We ran HSE06 hybrid DFT on interstitial H near the interface of SiO2 on Si(001) (1.2 Å into the Si from interface 1, bonded to 2 Si at charge +1, bonded to 1 Si at charge -1) (remark: one site in one model; this method missed its lab check) and found that its thermodynamic transition level ε(+1/-1) relative to the Si valence band maximum is 0.71 eV, its E_CBM(Si) − ε(+1/-1) is 0.41 eV, its ε(+1/-1) − E_VBM, a-SiO2 is 4.32 eV and its CTL (+1/-1) depth below the a-SiO2 CBM is 3.16 eV. We ran r2SCAN ΔSCF on HSE06 geometries on an N atom (bonded to 1 B at 1.49 Å and 2 Si at 1.77 Å; bonded to the added B; 5.2 Å into the amorphous Si3N4 from the interface) at a Si dangling bond (backed by three N) with B in place of the Si (charge -2; 6.6 Å into the amorphous Si3N4 from the interface) in a stack of SiO2/Si3N4 stack (remark: atoms' shifts narrowly missed their lab check; one small model of the interface; its carriers may lie in a trap of the stack's own) and found that its core-level shift (CLS) of N 1s from its mean binding energy inside the pristine (defect-free) amorphous Si3N4 is -0.86 eV. We ran PBEsol on HSE06 geometries on the V_Si-V_O associate in ZrSiO4 in I41/amd (charge -3, spin 1/2, about Cs symmetry, nucleus: O with 2 Zr at 1.92 to 2.00 Å, 4.57 Å from the atom with the most spin) and found that its Fermi contact hyperfine coupling a_iso of ¹⁷O is -1.07 MHz, its ¹⁷O dipolar hyperfine coupling T (A∥ = a_iso + 2T) is -2.87 MHz, its ¹⁷O quadrupole coupling constant is 1.25 MHz and its Voronoi spin population of the atom is 0.037 electrons. When an O atom (bonded to 2 In and 1 Ga; to 1 In and 2 Ga without the defect; 3.30 Å from the defect) at an O vacancy with one H 4.3 Å away (charge +1; as H on metal; the missing O was bonded to 1 In and 2 Ga; the metals nearest to the vacant site are Ga at 1.9 Å, In at 2.0 Å, Ga at 2.3 Å, In at 2.9 Å and Ga at 3.5 Å) in indium gallium oxide (amorphous, 1 In per 2 Ga) is calculated with HSE06 on r2SCAN geometries (remark: such values missed their lab check; a learned potential made the glass), the NQCC C_Q for ¹⁷O is 5.61 MHz. When an adsorbed Ni monomer on clean α-Al2O3(0001) is calculated with r2SCAN+rVV10 (remark: functionals disagree on its spin), the distance to the closest O atom at the energetically most favorable site is 2.00 Å, the elevation above the unadsorbed surface's outermost atom at the energetically lowest site is 1.43 Å, the Bader charge at the most stable site is 0.06 e and the size of the adatom's Hirshfeld spin moment at its lowest-energy binding site is 1.73 μB. When the Sr_In defect in Al3InAs4 in P-43m (an ordered alloy) is calculated with DD-RSH-CAM (remark: this method missed its lab check), the (0/+) donor level above the valence band is 0.18 eV, the (0/+) donor level below the conduction band is 2.08 eV, the (−/0) acceptor level above the valence band is 0.59 eV and the (−/0) acceptor level below the conduction band is 1.67 eV. When an O atom (bonded to 2 In, 1 Ga and 1 Zn; 3.14 Å from the defect) at interstitial H (charge -1; as a hydroxyl; nearest metals Zn at 2.3 Å, In at 2.6 Å, In at 2.6 Å, Zn at 2.9 Å and In at 3.0 Å) in a-InGaZnO (In:Ga:Zn = 4:1:1) is calculated with LAK on r2SCAN geometries (remark: such values missed their lab check; a learned potential made the glass; it may ionize in a larger cell; metals trap two of the electrons, and in HSE06 such forms are almost never as stable as charge +1), the NQCC C_Q for ¹⁷O is -1.47 MHz. We ran RPBE on r2SCAN geometries on vacancy-mediated migration of Fe in WC in P-6m2 (on W's site, paired with a vacancy of W) (remark: not checked against measurements) and found that its binding energy of the solute–vacancy pair (positive values mean binding) is 0.06 eV. We ran HSE06 on r2SCAN geometries on an O atom (bonded to 1 Ga and 3 Zn; 3.18 Å from the defect) at an O vacancy (charge 0; the missing O was bonded to 1 Ga and 3 Zn; nearest metals Zn at 1.6 Å, Zn at 1.7 Å, Ga at 1.8 Å, Zn at 2.3 Å and Zn at 3.5 Å) in gallium zinc oxide (amorphous, 1 Ga per 2 Zn) (remark: such values missed their lab check; a learned potential made the glass) and found that its NQCC C_Q for ¹⁷O is -3.50 MHz. When the reaction Al(CH3)* → Al* + CH3* on Al/Rh-terminated RhAl(110) precovered with 4.0 Cl per nm² (1.01 nm² cell) is calculated with RPBE//rev-vdW-DF2 (remark: the barrier may be too high, as the path starts above the reactants' lowest state), the activation energy from the adsorbed reactant is 2.20 eV and the transition-state destabilisation relative to the clean surface, both energies referenced to the gas (positive = less stable) is 0.45 eV. We ran r2SCAN meta-GGA on an O atom (bonded to 2 In, 1 Ga and 1 Zn; to 1 In, 1 Ga and 2 Zn without the defect; 2.00 Å from the defect) at an O vacancy with one H 4.0 Å away (charge +1; as H on metal; the missing O was bonded to 1 In and 2 Zn; the metals nearest to the vacant site are Zn at 1.8 Å, In at 2.2 Å, Zn at 2.3 Å, In at 2.8 Å and Ga at 3.1 Å) in a-InGaZnO4 obtained at a quenching rate of 270 K ps⁻¹ (remark: not checked against measurements; a learned potential made the glass; includes a lasting rearrangement of the glass; without the cell's charged background, about 0.2 eV higher per unit of positive charge; with the core hole its sign may differ) and found that its initial-state chemical shift of the O 1s binding energy from its mean in the defect-free film is 0.54 eV and its change in the atom's initial-state O 1s binding energy on introducing the defect is -0.03 eV. We ran r2SCAN meta-GGA on Si-site Hf impurity at the Frank partial bounding an extrinsic stacking fault in Si in Fd-3m (Burgers vector 1/3⟨111⟩, line along ⟨110⟩, fault plane (111), core structure: 5/7 ring, with every atom fourfold, one defect per 15.4 Å of line) (remark: this method missed its lab check) and found that its defect–dislocation binding energy for q = 0, positive for attraction is 2.15 eV.